DFT results

Calculations on a vacant Si site near the interface of SiO$_{2}$ on 4H-SiC(11-20) (depth 0.7 Å on the 4H-SiC side of interface 1, 3C+1O coordination) with HSE06 (remark: one site in one model; the defect moves or rebonds away from this site; includes a wider rearrangement of the stack; this method missed its lab check) yield a transition level above valence band of 4H-SiC (+2/+1) of 1.43 eV, a transition level below conduction band of 4H-SiC (+2/+1) of 1.70 eV, a transition level above valence band of amorphous SiO2 (+2/+1) of 3.84 eV and a transition level below conduction band of amorphous SiO2 (+2/+1) of 3.63 eV.